Calculated properties

Ba2SiSb4 (space group I-42d), temperature: 300, bands: hse06, carriers: electrons, doping: 19 by AMSET without the carriers' screening of phonons (r2SCAN's bands fitted to HSE06's, with spin-orbit coupling) -> S (AMSET, n$_{e}$ = 10¹⁹ cm⁻³, T = 300 K) -319 μV/K, maximum n-type power factor at 300 K (AMSET) 11.8 μW/(cm K²), maximum n-type power factor along the best axis at 300 K (AMSET) 13.1 μW/(cm K²), thermoelectric power factor (PF) anisotropy ratio, best/worst axis, with electron doping optimised for the best axis (AMSET, T = 300 K) 1.5, maximum figure of merit zT under electron doping at 300 K using an assumed lattice thermal conductivity 0.25
ordered Bi$_{2}$Te$_{2.5}$S$_{0.5}$ (space group No. 166), temperature: 300, bands: hse06, carriers: electrons, doping: 19 by AMSET without the carriers' screening of phonons (r2SCAN's bands fitted to HSE06's, with spin-orbit coupling) -> S (AMSET, n$_{e}$ = 10¹⁹ cm⁻³, T = 300 K) -155 μV/K, maximum n-type power factor along the best axis at 300 K (AMSET) 8.5 μW/(cm K²), thermoelectric power factor (PF) anisotropy ratio, best/worst axis, with electron doping optimised for the best axis (AMSET, T = 300 K) 23.1
BeH2 (space group P42/mnm), temperature: 300, bands: hse06, carriers: electrons, doping: 19 by AMSET (r2SCAN's bands fitted to HSE06's, with spin-orbit coupling) -> S (AMSET, n$_{e}$ = 10¹⁹ cm⁻³, T = 300 K) -361 μV/K, maximum n-type power factor along the best axis at 300 K (AMSET) 82.6 μW/(cm K²), thermoelectric power factor (PF) anisotropy ratio, best/worst axis, with electron doping optimised for the best axis (AMSET, T = 300 K) 1.7
marcasite-type osmium diantimonide, temperature: 300, bands: hse06, carriers: electrons, doping: 19 by AMSET without the carriers' screening of phonons (r2SCAN's bands fitted to HSE06's, with spin-orbit coupling) -> S (AMSET, n$_{e}$ = 10¹⁹ cm⁻³, T = 300 K) -292 μV/K, maximum n-type power factor at 300 K (AMSET) 16.0 μW/(cm K²), maximum n-type power factor along the best axis at 300 K (AMSET) 21.2 μW/(cm K²), thermoelectric power factor (PF) anisotropy ratio, best/worst axis, with electron doping optimised for the best axis (AMSET, T = 300 K) 2.5, maximum figure of merit zT under electron doping at 300 K using an assumed lattice thermal conductivity 0.34
RbZr$_{2}$N$_{3}$ (space group No. 164), temperature: 300, bands: hse06, carriers: electrons, doping: 19 by AMSET without the carriers' screening of phonons (r2SCAN's bands fitted to HSE06's, with spin-orbit coupling) -> S (AMSET, n$_{e}$ = 10¹⁹ cm⁻³, T = 300 K) -279 μV/K, maximum n-type power factor at 300 K (AMSET) 9.6 μW/(cm K²), maximum n-type power factor along the best axis at 300 K (AMSET) 10.1 μW/(cm K²), thermoelectric power factor (PF) anisotropy ratio, best/worst axis, with electron doping optimised for the best axis (AMSET, T = 300 K) 1.1, maximum figure of merit zT under electron doping at 300 K using an assumed lattice thermal conductivity 0.27
Mg7Sn2Sb2 (space group R-3m), temperature: 300, bands: hse06, carriers: electrons, doping: 19 by AMSET without the carriers' screening of phonons (r2SCAN's bands fitted to HSE06's, with spin-orbit coupling) -> S (AMSET, n$_{e}$ = 10¹⁹ cm⁻³, T = 300 K) -240 μV/K, maximum n-type power factor at 300 K (AMSET) 17.9 μW/(cm K²), maximum n-type power factor along the best axis at 300 K (AMSET) 23.4 μW/(cm K²), thermoelectric power factor (PF) anisotropy ratio, best/worst axis, with electron doping optimised for the best axis (AMSET, T = 300 K) 3.7, maximum figure of merit zT under electron doping at 300 K using an assumed lattice thermal conductivity 0.40
CsScSe$_{2}$ (space group No. 166), temperature: 300, bands: hse06, carriers: electrons, doping: 19 by AMSET without the carriers' screening of phonons (r2SCAN's bands fitted to HSE06's, with spin-orbit coupling) -> S (AMSET, n$_{e}$ = 10¹⁹ cm⁻³, T = 300 K) -308 μV/K, maximum n-type power factor at 300 K (AMSET) 6.1 μW/(cm K²), maximum n-type power factor along the best axis at 300 K (AMSET) 6.7 μW/(cm K²), thermoelectric power factor (PF) anisotropy ratio, best/worst axis, with electron doping optimised for the best axis (AMSET, T = 300 K) 1.4, maximum figure of merit zT under electron doping at 300 K using an assumed lattice thermal conductivity 0.15
Cd$_{2}$AuGaTe$_{4}$ (space group No. 121), temperature: 300, bands: hse06, carriers: electrons, doping: 19 by AMSET without the carriers' screening of phonons (r2SCAN's bands fitted to HSE06's, with spin-orbit coupling) -> S (AMSET, n$_{e}$ = 10¹⁹ cm⁻³, T = 300 K) -55 μV/K, maximum n-type power factor at 300 K (AMSET) 4.5 μW/(cm K²), maximum n-type power factor along the best axis at 300 K (AMSET) 4.5 μW/(cm K²), thermoelectric power factor (PF) anisotropy ratio, best/worst axis, with electron doping optimised for the best axis (AMSET, T = 300 K) 1.0, maximum figure of merit zT under electron doping at 300 K using an assumed lattice thermal conductivity 0.12